Formula; System; Functional; Remark; Decadic logarithm of the barrier-crossing rate constant in s⁻¹ from the adsorbed state at 25 °C; Decadic logarithm of the barrier-crossing rate constant in s⁻¹ from the adsorbed state at 250 °C; Decadic logarithm of the barrier-crossing rate constant in s⁻¹ from the adsorbed state at 600 °C
H-covered Si0.5Ge0.5(100) surface (2×1, 1 H on each dimer atom); etch step (*Ge)(*GeH)(*Si)Si(OH) + H2O(g) + H2O(g) → (*GeH)(*Si)Si(OH)2 + *GeH + H2O(g) (H2O breaking the Si-Ge back bond, with a second H2O as the proton's relay), at the Si that starts bonded to O at 1.66, Si at 2.36, Ge at 2.40 and Ge at 2.47 Å, whose 2.40 Å bond breaks, 1.22 nm² cell; transition-state theory on rev-vdW-DF2//r2SCAN+rVV10; "r2SCAN+rVV10 missed its lab check on barriers; one random arrangement of the alloy"; -11.5; -2.0; 3.0